Calculated properties

* thermal ALD of NiSi2 on Si-terminated NiSi2(111) from Ni(tmeda)Cl2, then SiH4, then H2, doses: 10 Pa for 2 s then 100 Pa for 10 s then 100 Pa for 10 s, with 5 s purges, tmeda: tetramethylethylenediamine: a mean-field microkinetic model on optB88-vdW//rev-vdW-DF2 (worse than guessing on published processes) (remark: this model missed its lab check; growth from the precursor alone may be false; the model has no sink for the precursor's carbon, so any that stays limits growth; some by-products' volatility is assumed; saturation is unsure, as dense layers rebuild the surface; no growth of NiSi2; that may be false, as this functional puts deposition too far uphill) net Ni atom uptake per ALD cycle at 100 °C 0.00 atoms/nm², net Si atom uptake per ALD cycle at 100 °C 0.00 atoms/nm², net Ni atom uptake per ALD cycle at 200 °C 0.067 atoms/nm², net Si atom uptake per ALD cycle at 200 °C 0.033 atoms/nm²
* thermal ALD of Ni2Si on Ni-terminated δ-Ni2Si(100) (axes b < a < c) from Ni(tmeda)Cl2, then SiH2Cl2, doses: 10 Pa for 2 s then 100 Pa for 10 s, with 5 s purges, tmeda: tetramethylethylenediamine: a mean-field microkinetic model on RPBE//rev-vdW-DF2 (worse than guessing on published processes) (remark: this model missed its lab check; growth from the precursor alone may be false; the model has no sink for the precursor's carbon, so any that stays limits growth; some by-products' volatility is assumed; the precursor may be bound too weakly, as this method favours another spin; saturation is unsure, as dense layers rebuild the surface; self-limited growth, off the film's composition; the amount may depend on the film's assumed reach) net Ni atom uptake per ALD cycle at 100 °C 7.1 atoms/nm², net Si atom uptake per ALD cycle at 100 °C 7.1 atoms/nm², net Ni atom uptake per ALD cycle at 200 °C 15 atoms/nm², net Si atom uptake per ALD cycle at 200 °C 16 atoms/nm², net Ni atom uptake per ALD cycle at 300 °C 17 atoms/nm², net Si atom uptake per ALD cycle at 300 °C 29 atoms/nm²
* thermal ALD of NiSi on Ni/Si-terminated NiSi(111) from Ni(Me-amd)2, then Si2Cl6, then H2, doses: 10 Pa for 2 s then 100 Pa for 10 s then 100 Pa for 10 s, with 5 s purges, Me-amd: N,N'-dimethylacetamidinate: a mean-field microkinetic model on r2SCAN+rVV10//rev-vdW-DF2 (worse than guessing on published processes) (remark: this model missed its lab check; growth from the precursor alone may be false; the precursor already loosens a ligand as it lands; the model has no sink for the precursor's carbon, so any that stays limits growth; no growth of NiSi, with solid C favoured; that may be false, as this functional puts deposition too far uphill; not yet steady) net Ni atom uptake per ALD cycle at 100 °C 0.029 atoms/nm², net Si atom uptake per ALD cycle at 100 °C 0.00 atoms/nm²